Crystal	Case	Method	Theoretical band gap [eV]
Ge(110) slab	H-capped slab of thickness 18.3 Å	HSE06 hybrid DFT	0.93